DFT results

Crystal & Space group & Case & expt. & Functional & Result \\
\hline
Br$_{2}$HLa & #160 & same cell size and shape as LaHCl$_{2}$ & - & TASK & computed E$_{g}$ (direct) 5.021 eV \\
MgCN2 & R-3m & -3% uniaxial strain along [11-20], other dimensions held & - & MS1 & computed E$_{g}$ (direct) 5.196 eV \\
Sc$_{2}$O$_{3}$ (scandium(III) oxide) & #148 & - & Sc2O3 (Ia-3): band gap 6.0 eV (approximate) & HSE06 & computed E$_{g}$ (direct) 5.958 eV \\
F$_{3}$Na & #166 & - & - & HSE06 & computed E$_{g}$ (direct) 4.659 eV \\
Hg$_{3}$MgTe$_{5}$Zn & #160 & at 6 gigapascals & - & HISS & computed E$_{g}$ (direct) 1.244 eV \\
Al$_{2}$BiSb & #122 & - & - & HSE06 & computed E$_{g}$ (direct) 1.149 eV \\
Ge5Si & I-4m2 & +1.6% biaxial strain in the (001) plane & - & HSE06 & computed E$_{g}$ (direct) 0.840 eV; energy relative to the unstrained structure 3.917 meV per atom; average in-plane normal stress (+ tensile, − compressive) 2.015 GPa \\
AlGa$_{3}$N$_{2}$P$_{2}$ & #8 & +1.5% [010] uniaxial strain & - & B1WC & computed E$_{g}$ (direct) 1.038 eV \\
OS$_{5}$SrTa$_{2}$ & #8 & +1% [001] uniaxial strain & - & r²SCAN50 & computed E$_{g}$ (direct) 4.470 eV \\
Al$_{2}$As$_{6}$Ga$_{5}$P & #160 & - & - & TM & computed E$_{g}$ (direct) 1.173 eV \\
CGa$_{2}$S & #122 & - & - & DD-r²SCANH & computed E$_{g}$ (direct) 2.792 eV \\
KP$_{2}$Ta & #122 & - & - & HSE06 & computed E$_{g}$ (direct) 1.290 eV \\
CaV2O6 & C2/m & +0.5% uniaxial strain along [001] & - & rev-vdW-DF2 & computed E$_{g}$ (direct) 2.669 eV \\
As$_{2}$Li$_{4}$Sr & #166 & same cell size and shape as Li$_{4}$SrP$_{2}$ & - & SCAN0 & computed E$_{g}$ (direct) 3.155 eV \\
MgN$_{2}$Zn$_{2}$ & #164 & biaxially strained by +2% in the (0001) plane & - & HSE06 & computed E$_{g}$ (direct) 1.446 eV \\
IO$_{6}$PtRb & #149 & - & - & PBEsol & computed E$_{g}$ (direct) 2.091 eV \\
Br$_{5}$ClCs$_{2}$Sn & #107 & - & - & HSE06 & computed E$_{g}$ (direct) 2.802 eV \\
Ga3PAsSb & Cm & - & - & r²SCANh & computed E$_{g}$ (direct) 0.569 eV \\
AlS & P63/mmc & at 3 GPa & - & r²SCAN+rVV10 & computed E$_{g}$ (direct) 2.568 eV \\
Pb$_{2}$S$_{4}$SnZn & #6 & - & - & HISS & computed E$_{g}$ (direct) 2.531 eV \\
GaInS$_{2}$Se & #36 & - & - & GW (G0W0@r²SCAN) & computed E$_{g}$ (direct) 2.741 eV \\
CdHf$_{2}$Mg$_{2}$O$_{8}$Zn & #44 & - & - & PBE0 & computed E$_{g}$ (direct) 5.408 eV; Hill shear modulus 63.78 GPa; Hill-averaged Young's modulus 167.1 GPa; Poisson's ratio (Voigt–Reuss–Hill average) 0.310; aggregate compressional wave velocity V$_{P}$ 5.806 km/s; polycrystalline transverse sound velocity 3.047 km/s \\
Rb2NaTeH & P4/mmm & - & - & HSE12s & computed E$_{g}$ (direct) 2.409 eV \\
AlSe (aluminium monoselenide) & #166 & - & - & HSE06+D3(BJ) & computed E$_{g}$ (direct) 2.959 eV \\